Cr2N (P-31m), neutral N vacancy, site 2d at 1/3 2/3 0.5, N-rich by r²SCAN -> formation enthalpy 1.71 eV
GaAlN2 (P3m1), Cr on Ga's site by HSE06 -> (0/1+) charge transition level above the VBM 2.32 eV, donor ionization energy (0/1+) 1.89 eV, acceptor ionization energy (1−/0) 3.45 eV, (1−/0) charge transition level below the CBM 0.76 eV
NaTa3O8 (Ibam), Na vacancy by r²SCAN with HSE06 band edges -> number of unpaired electrons in the +2 charge state 1, number of unpaired electrons in the +1 charge state 0.00, number of unpaired electrons in the -1 charge state 0.00
silver manganese phosphate (AgMnPO4) (P-1), (001) slab, top layer O, then P by r²SCAN+U -> magnetic moment within the atomic spheres of the uppermost Mn atoms 4.05 μ_B
C12H10O2PbS2 (102) (P21/c), top layer H, then 2 H, from the bulk band edges by HSE06 -> electron affinity χ 3.45 eV
OZr4 (0001) (R-3), top layer 3 Zr, then O, 3 Zr and O by r²SCAN -> outward relaxation of surface Zr atoms relative to the slab center -0.08 Å
cubic zinc monosulfide, Al-Cl pair (Al_Zn–Cl_S) by r²SCAN (remark: the host may rearrange around Al_Zn–Cl_S(0)) -> metastable (0/1+) charge transition level above the VBM 2.11 eV
B2Ba2CaO6 (C2/m), N-for-O substitution (N_O), 8j site at (0.02, 0.28, 0.27) by HSE06 -> (0/1+) charge transition level above the VBM 0.84 eV, donor ionization energy (0/1+) 5.06 eV, acceptor ionization energy (1−/0) 2.81 eV, (1−/0) charge transition level below the CBM 3.08 eV